Compound; Symmetry; Case; Theory; Remark; Result
a-Ta2O5 terminated by OH at an areal density of 4.7 nm⁻²; -; band of the O-H stretch of hydrogen-bonded OH bonded to Ta (one mode per cell), A_cell = 1.3 nm²; PBEsol; "such values missed their lab check in r2SCAN+rVV10; one small patch, and a learned potential made the glass"; harmonic vibrational wavenumber ν̃ 3010 cm⁻¹
Si-terminated TiSi(210) (lattice constants b < c < a) with adsorbed SiH3Br; -; -; r2SCAN+rVV10//rev-vdW-DF2; the same calculation in rev-vdW-DF2 missed its lab check; "ΔE_ads (negative for stable adsorption) -1.63 eV; reaction energy to form it from the gases SiH4, HBr and H2 -2.41 eV"
beta-silicon nitride; -; Ge_Si–v_N, charge 0, spin 1/2, on the N site with 3 Si at a mean 1.73 Å, about Cs symmetry, nucleus: N with 3 Si at 1.74 to 1.75 Å, 1.74 Å from the atom with the most spin; r2SCAN on HSE06 geometries; -; "CQ(¹⁴N) -2.29 MHz; spin-up minus spin-down electron count in the atom's Voronoi cell 0.022 electrons"
CsCl-type CuY; -; after r2SCAN structural relaxation; r2SCAN + spin-orbit coupling + Boltzmann transport with a constant mean free path; not checked against measurements; "transverse orbital magnetoresistance ratio averaged over three axes for field times mean free path of 100 T nm 0.32 %; transverse orbital magnetoresistance ratio averaged over three axes for field times mean free path of 1000 T nm 16 %; relative resistivity change from orbital motion in a longitudinal magnetic field, averaged over three axes at Bℓ = 100 T nm 0.055 %; relative resistivity change from orbital motion in a longitudinal magnetic field, averaged over three axes at Bℓ = 1000 T nm 1.6 %"
gas-phase reaction AlH3(NEtMe2) + NH3 → AlH2(NH2)(NEtMe2) + H2; -; -; transition-state theory on CCSD(T)//PBE0-D3(BJ); "not checked against measurements; the barrier from the reactants' complex may be much higher"; "log10 of the pseudo-first-order rate constant in s⁻¹ at 100 Pa of co-reactant and 200 °C -6.6; log10 of the pseudo-first-order rate constant in s⁻¹ at 100 Pa of co-reactant and 300 °C -5.0; log10 of the pseudo-first-order rate constant in s⁻¹ at 100 Pa of co-reactant and 400 °C -3.9"
V_O defect in amorphous Ga-Zn oxide, Ga/Zn = 2/1; -; model 2 (168 atoms/cell); DD-PBE0 + transition-state theory with r2SCAN prefactors; "a learned potential made the glass; not checked against measurements"; "activation energy Ea for diffusion of the defect with charge +2 between 100 and 400 °C 1.78 eV; log10 of the Arrhenius prefactor of the diffusivity in cm²/s for charge +2 between 100 and 400 °C 0.1"
InGaZnO4 in a low-density amorphous state at 4.75 g/cm³; -; "Ga atom (bonded to 4 O; 3.67 Å from the defect) at an O vacancy (charge 0; the missing O was bonded to 3 In and 1 Ga; nearest metals In at 2.0 Å, Ga at 2.0 Å, In at 2.2 Å, In at 2.5 Å and Zn at 3.5 Å)"; LAK on r2SCAN geometries; "such values missed their lab check; a learned potential made the glass; the sign means little, as η is near 1"; ⁷¹Ga C_Q 23.2 MHz
cubic zinc-blende GaN with 4.17% of the cations substituted by Zn and 4.17% by Zr; -; zero pressure, one Ga44Zn2Zr2N48 SQS; r2SCAN+rVV10; -; volume per cation site 23.01 Å3
Ir(111)-(2×2)-O (θ = 1/4, fcc sites); -; "surface Ir atom (bonded to 9 Ir, and to N of the adsorbate; 1.1 Å below the adsorbate-free surface's top heavy atom) beside intact adsorbed NMe3, adsorbed at a surface density of 0.98 × 10¹⁴ per cm²"; PBEsol ΔSCF on r2SCAN+rVV10 geometries; its lab check passed, but had no case like this; "BE(Ir 4f7/2) relative to the Fermi edge with single-line experimental calibration 60.41 eV; XPS chemical shift of Ir 4f7/2 from the substrate component -0.40 eV"
gas-phase ion-pair formation e⁻ + AsHPh → AsPh⁺ + H⁻ + e⁻; -; -; PBE0-D3(BJ)//ωB97X-D3(BJ); not checked against measurements; thermochemical threshold Eth(0 K) 9.96 eV
4H-SiC; P63mc; Co on C's site, on the 2a site with 4 Si neighbours at a mean 1.89 Å; r2SCAN with HSE06 band edges; "less sure for a partly filled d or f shell; the host's gap may be too narrow; this method missed its lab check"; "(1+/2+) level relative to the valence band maximum 0.52 eV; (1+/2+) level's depth below the conduction band minimum 2.62 eV"
vacancy-compensated Al-doped HfO2 (monoclinic, P21/c) with 6.25% Al on cation sites and 1.56% vacancies on O sites; -; εxx = εyy = +3% referred to the polar phase's (111) plane, this phase's own lowest-energy orientation, one SQS realization, Hf30Al2O63; r2SCAN+rVV10; not checked against measurements; "⟨ε^S⟩, static relative permittivity 20.3; out-of-plane static permittivity at fixed strain, long axis about 55° and twofold axis about 55° from the film normal, with the normal inside the obtuse monoclinic angle 17.8; mean optical dielectric constant 4.59; minimum principal value of the static relative permittivity tensor at fixed strain 15.8; intermediate principal clamped static permittivity ε^S 18.7; largest principal static εr at constant strain 26.2"
freestanding WS2 monolayer with adsorbed SiH4; -; adsorbed without dissociation, 0.72/nm²; RPBE-D3//r2SCAN+rVV10; not checked against measurements; binding energy to the surface (negative if bound) -0.22 eV
Bi2Cu2O4Se2Y; I4/mmm, tetragonal; after r2SCAN structural relaxation; LAK + Boltzmann transport with a constant mean free path; not checked against measurements; "transverse orbital magnetoresistance ratio averaged over three axes for field times mean free path of 100 T nm 1.1 %; transverse orbital magnetoresistance ratio averaged over three axes for field times mean free path of 1000 T nm 47 %; relative resistivity change from orbital motion in a longitudinal magnetic field, averaged over three axes at Bℓ = 100 T nm 0.27 %; relative resistivity change from orbital motion in a longitudinal magnetic field, averaged over three axes at Bℓ = 1000 T nm 6.7 %"
a 4-layer stack of BN in Ab Bc Ca Ac stacking; -; sites lettered from the bottom, anions in capitals; LDA; not checked against measurements; "VBM energy with the top-side vacuum level set to zero -5.839 eV; EC − E_vac,top -1.962 eV"
gas-phase ligand exchange Cu(Me-amd) + AlH3 → CuH + AlH2(Me-amd); -; Me-amd: N,N'-dimethylacetamidinate; ωB97M-V//ωB97X-D3(BJ); -; "ratio of the Eckart tunneling-corrected to the uncorrected rate constant for the highest TS at 100 °C 1; ratio of the Eckart tunneling-corrected to the uncorrected rate constant for the highest TS at 200 °C 1; ratio of the Eckart tunneling-corrected to the uncorrected rate constant for the highest TS at 300 °C 1; ratio of the Eckart tunneling-corrected to the uncorrected rate constant for the highest TS at 400 °C 1"
In-Ga-O in the amorphous phase (In:Ga at. ratio 1:5); -; "O atom (neighbours Ga at 1.84 Å (which has 5 O), Ga at 1.88 Å (5 O), Ga at 1.95 Å (4 O); 2.47 Å from the defect) at an O vacancy holding one H (charge -1; as H on metal; the missing O was bonded to 3 Ga; nearest metals Ga at 2.1 Å, Ga at 2.2 Å, Ga at 2.3 Å, Ga at 3.1 Å and Ga at 3.7 Å)"; r2SCAN; "such values missed their lab check; a learned potential made the glass; metals trap two of the electrons, and in HSE06 such forms are almost never as stable as charge +1; includes a lasting rearrangement of the glass"; "¹⁷O NMR quadrupolar coupling parameter C_Q 6.03 MHz; η (EFG) 0.14"
Mg-substituted polar orthorhombic ZrO2 with Mg on 3.12% of cation sites and 1.56% of the O sites vacant to compensate it; -; (001) film, εxx = εyy = +3%, single SQS cell (Zr31MgO63); PBEsol; not checked against measurements; "⟨ε^S⟩, static relative permittivity 30.5; through-thickness static dielectric constant at fixed strain 31.7; mean optical dielectric constant 5.40; clamped static relative permittivity along a (long axis) 23.5; static dielectric tensor component ε22 at constant strain 36.2; low-frequency dielectric constant along [001], the polar axis, at constant strain 31.7"
the gas-phase ion-pair formation e⁻ + LaCl3(OMe2) → LaCl2(OMe2)⁺ + Cl⁻ + e⁻; -; -; B2GP-PLYP-D3(BJ)//ωB97X-D3(BJ); not checked against measurements; thermochemical threshold Eth(0 K) 7.12 eV
clean monoclinic HfO2(001) surface; -; "O atom (in OH; bonded to H, and to 2 Hf of the surface) of reacted H2O (split into OH (on Hf) and H (on O)), adsorbed at a surface density of 0.95 × 10¹⁴ per cm²"; r2SCAN ΔSCF on r2SCAN+rVV10 geometries; "its lab check passed, but had no case like this; the surface is metastable, as it has a lower form; other products may be lower"; "O 1s binding energy (referenced to the vacuum level of the adsorbate-free surface, calibrated to one measured line) 537.33 eV; XPS chemical shift of O 1s from the substrate component 1.29 eV; O 1s CLS in the initial-state approximation, relative to the substrate peak 0.17 eV; ΔBE_final(O 1s) vs. substrate peak 1.12 eV"
isolated neutral Na–Lu diatomic system; -; state: lowest found, energy reference: free atoms; scalar-relativistic ωB97M-V; not checked against measurements; "interatomic potential at 1.2 Å 42.06 eV; interatomic potential at 1.3 Å 29.07 eV; interatomic potential at 1.4 Å 20.30 eV; interatomic potential at 1.5 Å 14.28 eV; interatomic potential at 1.6 Å 10.11 eV; interatomic potential at 1.8 Å 5.392 eV"
the reaction CH3NCH2* → CH3NCH* + H* on Ni-terminated δ-Ni2Si(100) (axes b < a < c); -; -; r2SCAN+rVV10//rev-vdW-DF2; the same calculation in rev-vdW-DF2 missed its lab check; "forward activation barrier from the adsorbed reactant 0.33 eV; apparent activation barrier, referenced to the gas-phase reactant -1.33 eV"
Si dangling bond (backed by two Si and one O) with added F near the interface of SiO2 on Si(001) (model 3); -; 0.8 angstroms inside the silicon from interface 2; HSE06; "one site in one model; the site was built around H, so may be tight; a lower structure may be missing; not checked against measurements"; "dissociation energy for release of a free F atom, defect charge q = 0 in both initial and final states 5.63 eV; Eb vs. free F atom (EF = EV of Si, positive if bound) 5.08 eV; binding energy relative to an isolated F atom with the Fermi level at Si midgap (positive = bound) 5.63 eV; F binding energy with respect to the isolated atom, Fermi energy at the conduction-band edge of Si (positive if binding is favourable) 5.63 eV"
gaseous BF(OH); -; name: fluoro(hydroxo)boron; binary-encounter-Bethe (BEB) theory on Hartree-Fock orbitals with an ωB97M-V threshold; not checked against measurements; "total electron-impact ionization cross section Q_ion(10 eV) 0.0572 Å²; total electron-impact ionization cross section Q_ion(12 eV) 0.206 Å²; total electron-impact ionization cross section Q_ion(15 eV) 0.402 Å²; total electron-impact ionization cross section Q_ion(20 eV) 0.918 Å²; total electron-impact ionization cross section Q_ion(30 eV) 2.21 Å²; total electron-impact ionization cross section Q_ion(50 eV) 3.56 Å²"
Ru bulk; P63/mmc; etch reaction Ru(s) + 2 HCl(g) + CO(g) → RuCl2(CO)(g) + H2(g); rev-vdW-DF2//r2SCAN+rVV10; "only r2SCAN+rVV10 has a lab check's verdict; another spin state is close in energy"; overall reaction energy per atom removed 1.49 eV
Ru at the Σ13 (431) symmetric tilt boundary with a [-111] tilt axis in bcc molybdenum; -; substituted for Mo, areal solute concentration 0.99 atoms/nm²; PBEsol + Landauer transport; "the same calculation in r2SCAN missed its lab check on pure metals' clean boundaries; may not be converged"; "additional specific resistance due to the solute 0.016 fΩ m²; specific resistance 0.787 fΩ m²; R̄ 49.1 %; Landauer G/A 0.6245 ×10¹⁵ S/m²"
gas-phase reaction CdMe2 + H2O → CdMe(OH) + CH4; -; -; ωB97M-V//PBE0-D3(BJ); not checked against measurements; "reaction enthalpy at 298 K -42.9 kJ mol⁻¹; ΔG_rxn at 298 K and 1 bar -45 kJ mol⁻¹; ΔG_rxn at 500 K and 1 bar -46 kJ mol⁻¹; ΔG_rxn at 700 K and 1 bar -47 kJ mol⁻¹"
Ga-Zn-O in the amorphous phase (Ga:Zn at. ratio 1:2); -; "O atom (bonded to 1 Ga and 3 Zn; 3.47 Å from the defect) at interstitial H (charge -1; as a hydroxyl; nearest metals Ga at 2.3 Å, Ga at 2.5 Å, Ga at 2.6 Å, Zn at 3.1 Å and Zn at 3.1 Å)"; r2SCAN; "such values missed their lab check; a learned potential made the glass; metals trap two of the electrons, and in HSE06 such forms are almost never as stable as charge +1"; "¹⁷O NMR quadrupolar coupling parameter C_Q 1.40 MHz; η (EFG) 0.78"
the aqueous cleavage of the Ge-O bond of Ge(OH)3-OGeH3 (a cluster model of GeO2) by HF with H3O⁺; -; 3 further explicit waters, etchant at 1 mol/L, its parts already together, an alternative to the lowest path found, associative path; LC-ωPBE-D3(BJ)/SMD//B3LYP-D4; this method missed its lab check; effective activation Gibbs energy at 25 °C (maximum rise above the lowest preceding minimum, reactants included) 44.9 kJ mol⁻¹
(2×1) Si(100) with one hydrogen atom chemisorbed on each atom of the surface dimers; -; etch step (*Si)2(*SiH)Si(CH3) + HCl(g) → (*Si)2SiCl(CH3) + *SiH2 (HCl breaking the Si-Si dimer bond), 1.18 nm² slab model; transition-state theory on rev-vdW-DF2//r2SCAN+rVV10; r2SCAN+rVV10 missed its lab check on barriers; "base-10 logarithm of the reaction rate in s⁻¹ per unoccupied site, starting from the gaseous reactant at 1 Torr and 25 °C -13.0; base-10 logarithm of the reaction rate in s⁻¹ per unoccupied site, starting from the gaseous reactant at 1 Torr and 250 °C -6.2; base-10 logarithm of the reaction rate in s⁻¹ per unoccupied site, starting from the gaseous reactant at 1 Torr and 600 °C -2.5; log10 of the rate constant in s⁻¹ for passage from the adsorbed state through the TS at 25 °C -6.3; log10 of the rate constant in s⁻¹ for passage from the adsorbed state through the TS at 250 °C 1.4"
Ir2Y5; C2/c, monoclinic; r2SCAN-relaxed structure, b < c < a; r2SCAN + Boltzmann transport with a constant mean free path; not checked against measurements; "transverse orbital magnetoresistance ratio averaged over three axes for field times mean free path of 100 T nm 5.3 %; transverse orbital magnetoresistance ratio averaged over three axes for field times mean free path of 1000 T nm 110 %; relative resistivity change from orbital motion in a longitudinal magnetic field, averaged over three axes at Bℓ = 100 T nm 2.6 %; relative resistivity change from orbital motion in a longitudinal magnetic field, averaged over three axes at Bℓ = 1000 T nm 40 %"
methylated amorphous SiO2 (a model of SiOCH), with 2.8 Si-CH3 and 1.4 OH per nm², carrying the product of O-H* + Ru(cymene)(chd) → O-Ru(cymene)(chd·H)*; -; reaction Ru(cymene)(chd·H)* + H2 → Ru(chd·H)(H2)* + cymene (with further changes of bonds), surface cell area 1.45 nm², p = 10 Pa; transition-state theory on r2SCAN+rVV10; "not checked against measurements; a lower path may exist; one patch of a glass that a learned potential made; other bonds change too; the slab may have a lower form; with estimated vibrations"; "log10 of net reaction events per site per second at 150 °C, disregarding competing reactions -13.5; log10 of net reaction events per site per second at 250 °C, disregarding competing reactions -10.2; log10 of net reaction events per site per second at 350 °C, disregarding competing reactions -7.9; log10 of net reaction events per site per second at 450 °C, disregarding competing reactions -6.3"